When P on S's site in 2H-WS2 in P63/mmc is calculated with DD-RSH-CAM, the d$_{min}$(P–W), q = 0 is 2.41 Å, the off-center distance of the P dopant, charge state 0 is 0.06 Å, the d$_{min}$(P–W), q = -1 is 2.43 Å and the off-center distance of the P dopant, charge state -1 is 0.08 Å.